Cd₃Mg₃S₄Te₂ (space group #156)
functional: LDA
formation energy: -0.8 eV per atom